DFT results

Crystal & Symmetry & Theory & Result \\
\hline
LuIrGe & No. 62 & DFT-PBEsol & ρ 13.95 g/cm^3; density of states at the Fermi energy 0.30 per eV per atom \\
Co(AsF6)F2 & P-1 & r²SCAN+U & ρ 3.72 g/cm^3; energy relative to competing phases 36 meV per atom \\